Calculated properties

Within r2SCAN meta-GGA, the barium strontium tungsten oxide Ba2SrW2O9 in R-3m (+3.38% shear deformation between [1-100] and [0001]) (remark: without LO-TO splitting) is found to have a highest-frequency Γ mode without LO–TO splitting of 886 cm^-1.
Ag3BiS2Te2 in C2 was studied in r2SCAN meta-GGA, where its lowest zone-centre optic mode frequency (negative when imaginary) equals 24.21 cm^-1.
ordered ZnS0.25Te0.75 in I-42m was studied in PBEsol+D3, where its directionally averaged hole effective mass (harmonic mean) equals 0.233 mₑ.
the Rh-Ni-Cu-Ga compound RhNiCuGa in F-43m was studied in PET-OMat-S (machine-learned potential), where its bulk modulus B equals 179 GPa.
B1 MgSe was studied in DD-r²SCANH, where its computed energy gap equals 3.2 eV. As measured, MgSe (zincblende, F-43m) has a band gap of 4.0 eV.
Within r²SCAN+SOC, the molybdenum antimonide Mo3Sb in Pm-3n is found to have an E_f of 0.1 eV per atom.
Within r2SCAN meta-GGA, the Mg-Pd-Ga compound Mg4PdGa in I422 is found to have an E_f of -0.4 eV per atom.
Within r²SCAN+SOC, the Hf-Sc-Zn compound Hf3Sc2Zn in P4/mmm is found to have an average DOS within approximately ±0.2 eV of the Fermi level of 0.996 states/eV per atom.
the titanium carbide Ti4C in I4_1/amd was studied in HSE03+SOC, where its average volume per atom equals 14 A^3/atom.
ordered Cs1.5K0.5S in P-4m2 was studied in PET-OMAD-S (machine-learned potential), where its lowest zone-centre optic mode frequency (negative when imaginary) equals 31.01 cm^-1.
Within DFT (PBEsol), the Ti-Nb-Ru-Ga compound TiNbRu3Ga in Amm2 (+3% uniaxial deformation along [001]) is found to have an average volume per atom of 14 A^3/atom.
Within DFT-LDA, the cesium lutetium cadmium bromide CsLuCdBr6 in P312 is found to have an E_f of -1.8 eV per atom.
Within DFT (PBEsol), Si2CN4 in Aea2 (-2.4% uniaxial deformation along [100]) is found to have a strain energy of 3.175 meV atom⁻¹ and an axial stress under uniaxial loading (tensile positive) of -3.130 GPa.
Within DFT (PBEsol), MAX-phase AlTi2N is found to have a lowest zone-centre optic mode frequency (negative when imaginary) of 106.0 cm^-1.
Within r²SCAN0, the zinc oxide ZnO in P6_3mc (ε_biax = +1% in the (11-20) plane) is found to have a computed smallest valence-to-conduction band gap at the same k-point of 3.420 eV, a strain energy of 1.576 meV atom⁻¹ and a mean in-plane stress (negative in compression) of 2.191 GPa. As measured, unstrained ZnO (wurtzite, P63mc) has a band gap of 3.37 eV (bulk).
Within HSE06 hybrid DFT, Ca4ZnCdAs4 in Cm (remark: doubtful: it includes the strain energy of another functional's geometry) is found to have a mixing energy relative to Ca2CdAs2 and Ca2ZnAs2 in the Cmc21 structure of 3.750 meV atom⁻¹.
Within HSE06 hybrid DFT, L21 Rh2MnSb is found to have a magnetic moment per atom of 1.5 μ_B/atom.
Within HLE16, FrRb2Br3 in P-3m1 is found to have an ε∞ (isotropic average) of 2.085, a mean long-wavelength refractive index of 1.444 and a birefringence (ne − no) of 0.004.
Within DFT (PBEsol), the Mg-Hf-Co-Ga compound MgHfCoGa in F-43m (cell parameters taken from MgHfRhGa) is found to have an average DOS within approximately ±0.2 eV of the Fermi level of 0.601 states/eV per atom, an average band velocity magnitude at EF of 3.213 10⁵ m/s, a spin polarisation near the Fermi level of -32.02 % and a largest atomic spin magnetic moment of 0.560 μ_B.
the molybdenum carbide Mo4C3 in R3m was studied in BEEF-vdW (remark: doubtful: it includes the strain energy of another functional's geometry), where its E_f equals 0.0 eV per atom.
Within AM05, Ag2YBiTe4 in P2/m is found to have a computed energy gap of 0.0 eV.
Within PET-OMAD-S (machine-learned potential), Ti2MoAl2 in Amm2 (remark: without LO-TO splitting) is found to have a highest-frequency Γ mode without LO–TO splitting of 309 cm^-1.
InAl3P3Bi in P3m1 (pressure: 4.5 GPa) was studied in HSE06 hybrid DFT (remark: doubtful), where its computed smallest valence-to-conduction band gap at the same k-point equals 0.385 eV.
Within DFT-LDA, the Ba-Ir-Ni-Cu compound BaIrNiCu in R3m is found to have an average volume per atom of 20 A^3/atom.